First-principles data

HSE06 run on KNaMgH4 (potassium sodium magnesium hydride) [Cmcm] finished: calculated E_g = 4.5 eV
r²SCAN run on As1 Hf4 Ni2 Sb1 [Pm] finished: calculated E_g = 0.0 eV
HSE06 run on C20H13N3OS [P-1] finished: calculated E_g = 2.3 eV
r²SCAN run on intermetallic Sc2MgGa [Fm-3m] finished: calculated E_g = 0.0 eV
HSE06 run on Rb2TiOs3O12 (rubidium titanium osmium oxide) [C2] finished: calculated E_g = 0.9 eV
r²SCAN run on Ba2 Cu1 O2 Se1 [P4/mmm] finished: calculated E_g = 0.0 eV
HSE06 run on Na2InNpSe4 [P2/m] finished: calculated E_g = 0.0 eV
HSE06 run on sodium monosilicide (NaSi) [C2/c] finished: calculated E_g = 1.7 eV
r²SCAN run on intermetallic La2Ru5Ga9 [I4/mmm] finished: calculated E_g = 0.0 eV
r²SCAN run on Eu1 H1 I1 O1 [C2/m] finished: calculated E_g = 0.9 eV
HSE06 run on RbMgCo2Br8 (rubidium magnesium cobalt bromide) [P-1] finished: calculated E_g = 0.3 eV
r²SCAN run on Co3Ni7 [C2/m] finished: calculated E_g = 0.0 eV
r²SCAN run on intermetallic Ca2NiRhSn4 [Amm2] finished: calculated E_g = 0.0 eV
HSE06 run on potassium pentafluoroantimonate (K2SbF5) [P21/c] finished: calculated E_g = 6.0 eV
r²SCAN run on Sc3ZrSn [P21/m] finished: calculated E_g = 0.0 eV
r²SCAN run on Ba2AcNpN4 [P2/m] finished: calculated E_g = 0.0 eV
r²SCAN run on CrMnRh4Al2 [P4/mmm] finished: calculated E_g = 0.0 eV
HSE06 run on Cr1 O6 Pd1 Te1 [P42nm] finished: calculated E_g = 0.0 eV
HSE06 run on Hg2MnCl6 (mercury manganese chloride) [C2/m] finished: calculated E_g = 3.1 eV
HSE06 run on AsO2 [P21/m] finished: calculated E_g = 5.0 eV
HSE06 run on LiIn2NpCl6 [C2/m] finished: calculated E_g = 2.9 eV
HSE06 run on As3 Cu2 La2 O1 [P21/m] finished: calculated E_g = 0.0 eV
r2SCAN+rVV10 run on As1 Cs3 O3 S1 [P21/m] finished: calculated E_g = 4.1 eV
HSE06 run on Rb2NiCrS4 (rubidium nickel chromium sulfide) [Fddd] finished: calculated E_g = 1.0 eV